Q: What does HSE06-D3//r2SCAN+rVV10 give for hexafluorobutadiene adsorbed on α-quartz SiO2(0001) with 9.7 geminal silanols per nm² (coverage 0.70 × 10¹⁴ cm⁻², molecular state) (remark: the same calculation in r2SCAN+rVV10 missed its lab check)?
A: The adsorption energy (negative if bound) is -0.34 eV.